Computed values

r2SCAN+rVV10 run on clean a-HfO₂, etch step Br2(g) → Br (on 1 Hf and 1 O) + Br (on 1 Hf) (Br2 breaking its Br-Br bond), periodic surface cell, 1.19 nm² in area (remark: one patch of a glass that a learned potential made) finished: Br–Br distance at the saddle point, bond broken by the reaction = 3.21 Å, lower bound on the imaginary-mode wavenumber of the transition state = 66 1/cm